Simulation summary

Task: estimate the GGA-PBEsol result for the Σ5 (310)[001] symmetric tilt grain boundary in L1_2-type Al3Sc doped with interstitial nitrogen (0.95 solute atoms per nm²) (remark: not checked against measurements).
Answer: lowest segregation energy relative to the same kind of site in bulk Al3Sc (negative if bound) -1.01 eV